PtS [P42/mmc] was studied in Meep, on r2SCAN+rVV10 with the gap of HSE06, where its wire-grid extinction ratio at 248 nm equals 35.7 dB and its wire-grid transmittance at 248 nm equals 44 %.
coloradoite (HgTe) was studied in Meep, on r2SCAN, where its wire-grid extinction ratio at 248 nm equals 25.1 dB and its wire-grid transmittance at 248 nm equals 44 %.
VMoO5F [Pc] was studied in Meep, on r2SCAN+U with the gap of HSE06, where its wire-grid extinction ratio at 248 nm equals 38.4 dB and its wire-grid transmittance at 248 nm equals 39 %.
Within Meep, on r2SCAN+rVV10, VW2B6 [R-3m] is found to have a wire-grid extinction ratio at 248 nm of 40.2 dB and a wire-grid transmittance at 248 nm of 42 %.
Ba2BiAlS5 [Pnma] was studied in Meep, on r2SCAN with the gap of HSE06, where its wire-grid extinction ratio at 248 nm equals 35.4 dB and its wire-grid transmittance at 248 nm equals 43 %.
Within Meep, on r2SCAN with the gap of HSE06, CaLaAgSeS2 [Imm2] is found to have a wire-grid extinction ratio at 248 nm of 39.8 dB and a wire-grid transmittance at 248 nm of 43 %.
Within an index that was given by hand, Cu5Co4AlO10 [R-3m] (gap: HSE06, wavelength: 248, period: 100, width: 30, height: 150) (remark: with an index that was given by hand) is found to have a wire-grid extinction ratio at 248 nm of 63.1 dB, a wire-grid transmittance at 248 nm of 41 %, a film's refractive index n at 248 nm of 2.76 and a film's extinction coefficient k at 248 nm of 1.59.
LiBaGaP2 [I-4m2] was studied in Meep, on r2SCAN with the gap of HSE06, where its wire-grid extinction ratio at 248 nm equals 38.1 dB and its wire-grid transmittance at 248 nm equals 43 %.
Tl2Ti2O7 [Pnma] was studied in Meep, on r2SCAN with the gap of HSE06 (remark: a lower bound), where its wire-grid extinction ratio at 248 nm equals 66.1 dB.
KBaPb2Hf2TiTaS12 [Pm] was studied in Meep, on r2SCAN with the gap of HSE06, where its wire-grid extinction ratio at 248 nm equals 53.0 dB and its wire-grid transmittance at 248 nm equals 42 %.
Within Meep, on r2SCAN+U with the gap of HSE06, MgV3O6 [P1] is found to have a wire-grid extinction ratio at 248 nm of 6.2 dB and a wire-grid transmittance at 248 nm of 78 %.
Li8InGa7Te16 [P1] was studied in Meep, on r2SCAN+rVV10 with the gap of HSE06, where its wire-grid extinction ratio at 248 nm equals 48.6 dB and its wire-grid transmittance at 248 nm equals 40 %.
Within Meep, on r2SCAN with the gap of HSE06, BaBi3O4SeI [Pm] (gap: HSE06, wavelength: 248, period: 100, width: 30, height: 200) is found to have a wire-grid extinction ratio at 248 nm of 59.6 dB and a wire-grid transmittance at 248 nm of 29 %.
SrAg2SiSe4 [I222] (gap: own, wavelength: 248, period: 100, width: 30, height: 150) was studied in Meep, on r2SCAN, where its wire-grid extinction ratio at 248 nm equals 36.6 dB and its wire-grid transmittance at 248 nm equals 44 %.
Within Meep, on r2SCAN, beta-CoGa is found to have a wire-grid extinction ratio at 248 nm of 44.5 dB and a wire-grid transmittance at 248 nm of 37 %.
Mg3TiVN5 [P21] was studied in Meep, on r2SCAN with the gap of HSE06, where its wire-grid extinction ratio at 248 nm equals 37.4 dB and its wire-grid transmittance at 248 nm equals 39 %.
Within Meep, on r2SCAN+rVV10, LuPt2CdBi2 [I-42d] is found to have a wire-grid extinction ratio at 248 nm of 30.5 dB and a wire-grid transmittance at 248 nm of 44 %.
Within Meep, on r2SCAN, Sc3ZrAu4 [Im-3m] is found to have a wire-grid extinction ratio at 248 nm of 48.1 dB and a wire-grid transmittance at 248 nm of 42 %.
Within Meep, on r2SCAN, Nb15Si4N21 [P3m1] is found to have a wire-grid extinction ratio at 248 nm of 47.1 dB and a wire-grid transmittance at 248 nm of 42 %.
chalcopyrite LiGaTe2 (gap: HSE06, wavelength: 248, period: 100, width: 30, height: 190) was studied in Meep, on r2SCAN+rVV10 with the gap of HSE06, where its wire-grid extinction ratio at 248 nm equals 59.4 dB and its wire-grid transmittance at 248 nm equals 32 %.
Pb6ZrO8 [P21/c] (gap: G0W0, wavelength: 248, period: 100, width: 30, height: 150) was studied in Meep, on r2SCAN with the gap of G0W0 from r2SCAN, where its wire-grid extinction ratio at 248 nm equals 32.0 dB and its wire-grid transmittance at 248 nm equals 35 %.
PtSiS [Pca21] was studied in Meep, on r2SCAN+rVV10 with the gap of HSE06, where its wire-grid extinction ratio at 248 nm equals 35.2 dB and its wire-grid transmittance at 248 nm equals 47 %.
Within Meep, on r2SCAN, Ta8CN7 [Fm-3m] is found to have a wire-grid extinction ratio at 248 nm of 16.2 dB and a wire-grid transmittance at 248 nm of 47 %.
Within Meep, on r2SCAN with the gap of HSE06, Mg20SiAs12 [Im-3] is found to have a wire-grid extinction ratio at 248 nm of 31.5 dB and a wire-grid transmittance at 248 nm of 49 %.
Within Meep, on r2SCAN+rVV10 with the gap of HSE06, PdPt3Th2Se8 [P-1] is found to have a wire-grid extinction ratio at 248 nm of 46.4 dB and a wire-grid transmittance at 248 nm of 41 %.
NaMgCdAlTe4 [I-4] was studied in Meep, on r2SCAN with the gap of HSE06, where its wire-grid extinction ratio at 248 nm equals 51.6 dB and its wire-grid transmittance at 248 nm equals 40 %.
AlH3 [R-3c] was studied in Meep, on r2SCAN with the gap of HSE06, where its wire-grid extinction ratio at 248 nm equals 0.3 dB and its wire-grid transmittance at 248 nm equals 99 %.
Within Meep, on r2SCAN, MgNb2N3 [P-31m] is found to have a wire-grid extinction ratio at 248 nm of 42.5 dB and a wire-grid transmittance at 248 nm of 43 %.
Ga4OSe5 [P1] was studied in Meep, on r2SCAN with the gap of HSE06, where its wire-grid extinction ratio at 248 nm equals 35.8 dB and its wire-grid transmittance at 248 nm equals 41 %.
Li16Hf8WMo7O48 [R3] (gap: HSE06, wavelength: 248, period: 100, width: 30, height: 150) was studied in Meep, on r2SCAN+U with the gap of HSE06, where its wire-grid extinction ratio at 248 nm equals 63.0 dB and its wire-grid transmittance at 248 nm equals 41 %.
B-V2O5 [C2/c] (gap: HSE06, wavelength: 248, period: 100, width: 30, height: 150) was studied in an index that was given by hand (remark: with an index that was given by hand), where its wire-grid extinction ratio at 248 nm equals 65.6 dB, its wire-grid transmittance at 248 nm equals 41 %, its film's refractive index n at 248 nm equals 2.77 and its film's extinction coefficient k at 248 nm equals 1.61.
pyrochlore Cd2Nb2O7 was studied in Meep, on r2SCAN with the gap of HSE06, where its wire-grid extinction ratio at 248 nm equals 37.6 dB and its wire-grid transmittance at 248 nm equals 23 %.